- Mo<sub>5</sub>RuAl<sub>2</sub> [P-4m2, No. 115], neutral Al<sub>Mo</sub> center (site 1 of 2), 32-atom cell: r2SCAN meta-GGA density of states within about 0.4 eV of the Fermi level 0.508 states/eV per atom
- Sc<sub>4</sub>SbTeS<sub>3</sub> [Cm, No. 8]: GGA-PBEsol density of states within about 0.4 eV of the Fermi level 0.325 states/eV per atom, energy of mixing from Sc4SbTe4 and Sc4SbS4 in the C2/m structure 4.692 meV/atom